r2SCAN run on AlSiCN (Pmn21) finished: formation energy = -0.94 eV per atom
r2SCAN run on ScFeGe2 (Pbam) finished: formation energy = -0.48 eV per atom
r2SCAN+U run on Cu5NiMn6O16 (C2221) finished: formation energy = -1.51 eV per atom
r2SCANh run on Sr4MgSiTe2Se (P63/mmc) finished: formation energy = -1.58 eV per atom